tetragonal V₅FeSi₂ (space group P-4m2) by r2SCAN → mean Bader charge (V) 0.61 e, mean Bader charge (Fe) -0.56 e, mean Bader charge (Si) -1.25 e
RbCuMgTe2 (space group Cmme) by r²SCAN+rVV10 → electron mass (along b) 0.40 m_e, electron mass (along a) 0.46 m_e, electron mass (along c) 0.49 m_e
trigonal Ca₆AuN₃Br₂ (space group P-3m1) by r2SCAN → nearest neighbours (Ca–N) 2.44 Å, nearest neighbours (Ca–Br) 3.08 Å, nearest neighbours (Ca–Au) 3.11 Å
rhombohedral Rb₂TmInI₆ (space group R-3) by r²SCAN+rVV10 shifted to the HSE06 gap → refractive index at long wavelengths 2.02, electronic permittivity 4.06, refractive index at 589 nm 2.12, birefringence at long wavelengths 0.053, birefringence at 589 nm 0.062, Abbe number 12